Computed values

With r2SCAN+SOC, we obtain for Ta3Nb2Mo2P7 [P3m1] a density of states within about 0.4 eV of the Fermi level of 0.325 states/eV per atom.

With GGA-PBEsol, we obtain for a (10-10) slab of Ga3Pd2PtMg3 [#189] (film 6.0 angstroms in thickness) (remark: doubtful) a density of states within about 0.2 eV of the Fermi level of 0.317 states/eV per atom.

Calculations on a neutral Zr-site vacancy (site 1 of 2) in ZrO2 [#12] (supercell size: 36 atoms) with GGA-PBEsol yield a calculated widest gap near the Fermi level of 3.388 eV and a calculated gap between filled and empty levels of 0.000 eV. When undoped ZrO2 (phase not stated) is measured, the band gap is 5.8 eV (indirect).

Calculations on Bi substituting for Sn (site 2 of 4) in Sn2S3Te [Pm] (1 in 8) with optB88-vdW yield a density of states within about 0.4 eV of the Fermi level of 0.222 states/eV per atom.